Simulation summary

[non-spin-polarized r²SCAN+rVV10//rev-vdW-DF2] NH3* → NH2* + H* on Mo(321) (remark: the same calculation in rev-vdW-DF2 missed its lab check; these minima needn't be the lowest): forward barrier from the local minimum just before the transition state = 0.622 eV, reverse barrier from the local minimum just after the transition state = 2.092 eV